Simulation summary

Q: What does r2SCAN give for an ordered alloy with yttrium at a site fraction x = 1/8 on the indium sublattice of InP [F-43m] (In<sub>7</sub>YP<sub>8</sub> (F-43m), uncharged cell)?
A: The lattice constant a<sub>avg</sub> expressed for the parent unit cell is 5.962 Å.